Calculated properties

We ran PET-MAD on the (001) face of YRh₂Si₂ in I4/mmm, tetragonal and found that its adsorption energy of intact N₂ from a machine-learned potential, with geometries optimized by the same potential is -1.32 eV and its dissociative adsorption energy of N₂ with fragments on neighboring sites, relaxed and evaluated with a machine-learned potential is -2.40 eV.